Simulation summary

Formula, Space group, Case, Theory, Result
tetragonal YNpSb2, "P4/mmm, #123", "(110) slab, t_film = 6.1 Å", r2SCAN, surface energy 0.62 J/m²
tetragonal RhPtCu2, "P4/mmm, #123", "neutral vacant rhodium site, calculated in a cell of 32 atoms", r2SCAN, density of states within about 0.4 eV of the Fermi level 1.266 states/eV per atom